{"compound": "[Cu(NO2)(H2O)5]+ in water", "system": "octahedral, doublet, ligand bound by 1 N; ligand, in any protonation state: nitrite", "method": "B3LYP-D4/C-PCM with 12 explicit outer waters", "mean length of the bonds between Cu and ligand N [Å]": 2.065, "average Cu–OH₂ bond length [Å]": 2.195, "hydrogen-bond number NHB (donor: solute, acceptor: outer waters)": 8, "number of hydrogen bonds donated to the solute by outer-shell water molecules": 5}